Calculated properties

Within PET-OMat-S (machine-learned potential), Ca4AgPd3Zn2 (C2) is found to have an isotropic shear modulus μ (Hill approximation) of 22.01 GPa, an E_VRH of 58.08 GPa, an ω_max(Γ) of the simulation cell of 196.4 cm⁻¹, a mixing enthalpy with respect to Immm Ca2Pd2Zn and Immm Ca2Ag2Zn of 2.807 meV/atom, a Voigt-Reuss-Hill Poisson ratio ν_VRH of 0.320 and a polycrystalline longitudinal sound velocity of 3.953 km s⁻¹.
Within EAM (force field), ZrTi4Fe5 (P4/mmm) is found to have an isotropic shear modulus μ (Hill approximation) of 54.16 GPa, an E_VRH of 143.9 GPa, a C11 of 178.9 GPa, a C12 of 122.9 GPa, a C13 of 123.2 GPa and a C33 of 162.4 GPa.
Within PET-OMAD-S (machine-learned potential), In2Al3P5 (R3m) is found to have an isotropic shear modulus μ (Hill approximation) of 36.28 GPa, an E_VRH of 93.70 GPa, a Voigt-Reuss-Hill Poisson ratio ν_VRH of 0.291, a HV (empirical estimate) of 5.479 GPa, a polycrystalline longitudinal sound velocity of 5.968 km s⁻¹ and a vt (polycrystal) of 3.239 km s⁻¹.
Within MACE-MPA-0 (machine-learned potential), Rb2NiBr4Cl2 (I4/mmm) is found to have an isotropic shear modulus μ (Hill approximation) of 4.58 GPa, an E_VRH of 12.09 GPa, a C11 of 15.14 GPa, a C12 of 8.54 GPa, a C13 of 8.69 GPa and a C33 of 19.68 GPa.
Within MACE-MPA-0 (machine-learned potential), MgPb3TeS2Se (P1) is found to have an isotropic shear modulus μ (Hill approximation) of 14.01 GPa, an E_VRH of 34.76 GPa, an ω_max(Γ) of the simulation cell of 229.2 cm⁻¹, a mixing enthalpy with respect to Cm MgPb3S3Se and Cm MgPb3Te3Se of 29.99 meV/atom, a Voigt-Reuss-Hill Poisson ratio ν_VRH of 0.240 and a polycrystalline longitudinal sound velocity of 2.482 km s⁻¹.
Sc2In2GaN5 (Immm) was studied in SevenNet-l3i5 (machine-learned potential), where its isotropic shear modulus μ (Hill approximation) equals 95.83 GPa, its E_VRH equals 246.0 GPa, its Voigt-Reuss-Hill Poisson ratio ν_VRH equals 0.284, its polycrystalline longitudinal sound velocity equals 7.030 km s⁻¹, its vt (polycrystal) equals 3.864 km s⁻¹ and its Debye temperature ΘD from the average sound velocity equals 561.9 K.
Tl2Cu2HfS4 (C2/m) was studied in PET-MAD-S 1.6 (machine-learned potential), where its isotropic shear modulus μ (Hill approximation) equals 20.68 GPa, its E_VRH equals 53.53 GPa, its Voigt-Reuss-Hill Poisson ratio ν_VRH equals 0.294, its polycrystalline longitudinal sound velocity equals 3.107 km s⁻¹, its vt (polycrystal) equals 1.678 km s⁻¹ and its Debye temperature ΘD from the average sound velocity equals 201.6 K.
HfZr5C2P2 (Amm2) was studied in PET-OMAD-S (machine-learned potential), where its isotropic shear modulus μ (Hill approximation) equals 99.04 GPa, its E_VRH equals 245.4 GPa, its ω_max(Γ) of the simulation cell equals 618.2 cm⁻¹, its mixing enthalpy with respect to Cmcm Zr3CP and Cmcm Hf3CP equals -9.562 meV/atom, its Voigt-Reuss-Hill Poisson ratio ν_VRH equals 0.239 and its polycrystalline longitudinal sound velocity equals 6.226 km s⁻¹.
Ba4Ti4P7N (I-42m) was studied in MACE-MPA-0 (machine-learned potential), where its isotropic shear modulus μ (Hill approximation) equals 17.48 GPa, its E_VRH equals 47.25 GPa, its ω_max(Γ) of the simulation cell equals 418.9 cm⁻¹, its mixing enthalpy with respect to P4/nmm BaTiN2 and P4/nmm BaTiP2 equals 50.68 meV/atom, its Voigt-Reuss-Hill Poisson ratio ν_VRH equals 0.352 and its polycrystalline longitudinal sound velocity equals 4.305 km s⁻¹.
Within EAM (force field), Pt4CuAl3 (Fmmm) (remark: doubtful: it relaxed to a cell whose proportions differ from the given one's by over 8%) is found to have an isotropic shear modulus μ (Hill approximation) of 55.84 GPa, an E_VRH of 152.8 GPa, a C11 of 258.9 GPa, a C12 of 177.4 GPa, a C13 of 166.5 GPa and a C33 of 218.1 GPa.
Sc4BBi2 (I4/mmm) was studied in SevenNet-l3i5 (machine-learned potential), where its isotropic shear modulus μ (Hill approximation) equals 32.67 GPa, its E_VRH equals 83.21 GPa, its C11 equals 138.9 GPa, its C12 equals 28.01 GPa, its C13 equals 19.24 GPa and its C33 equals 140.2 GPa.
CsK3Au4 (Im-3m) was studied in AM05, where its isotropic shear modulus μ (Hill approximation) equals 8.76 GPa, its E_VRH equals 21.98 GPa, its ω_max(Γ) of the simulation cell equals 122.9 cm⁻¹, its mixing enthalpy with respect to Pm-3m CsAu and Pm-3m KAu equals 19.80 meV/atom, its Voigt-Reuss-Hill Poisson ratio ν_VRH equals 0.254 and its polycrystalline longitudinal sound velocity equals 1.976 km s⁻¹.